Simulation summary

U₃Ir₃Sb₄ (space group I-43d) / hybrid DFT (HSE06) / calculated energy gap: 0.0 eV
TaNb₁₄Sb (space group P4/mmm) / DFT (r2SCAN) / plasma energy ħω_p: 5.17 eV / RMS Fermi velocity: 4.12 ×10⁵ m/s / ρλ: 7.98 ×10⁻¹⁶ Ω m² / lowest plasma frequency ωp: 5.15 eV / Drude plasma energy (maximum over directions): 5.23 eV / product of bulk resistivity and mean free path (ρ0λ) along the optimal axis: 7.75 ×10⁻¹⁶ Ω m²